DFT results

DFT (PBEsol) gives Sr2PdPt (R3m) a lowest ω_opt(Γ) (< 0 if imaginary) of 76.65 cm-1.

DFT (PBEsol) predicts that IrRu3Sc2 (R-3m, no. 166) (fixed Sc2Fe3Ir cell) (remark: without LO-TO splitting) has a highest optical phonon frequency at Γ of 396 cm-1.